Simulation summary

When an orthorhombic Ga3ZnY4(100) slab in Imm2 (9.9 Å film) is calculated with BEEF-vdW, the WF is 3.39 eV.
We ran DFT-r2SCAN on the (110) surface of Ta2W2VC5 in I4/mmm (8.7 Å film) and found that its WF is 3.93 eV.
When a (100)-oriented film of Al3IrLa (about 9 Å thick, with In for the outermost Al) is calculated with DFT-PBEsol, the WF is 3.95 eV.
When the (110) surface of ZrNi5Al4 in P4/mmm (8.2 Å film) is calculated with r2SCAN+rVV10, the WF is 4.48 eV.
When a rhombohedral Al4AgLaGe2(10-10) slab in R-3m (6.1 Å film) is calculated with mBEEF, the WF is 4.06 eV.
We ran HISS on the (100) surface plane of orthorhombic Mn3Si (trimanganese silicide) in Pmmn (4.1 Å film) (remark: doubtful) and found that its WF is 4.29 eV.
When the (110) surface plane of tetragonal Ni3B (trinickel boride) in I-4 (11.8 Å film) is calculated with DFT-HSE06, the WF is 4.99 eV.
We ran DFT-r2SCAN on a tetragonal Zr2Ge(100) slab in I4/mmm (7.8 Å film) and found that its WF is 3.54 eV.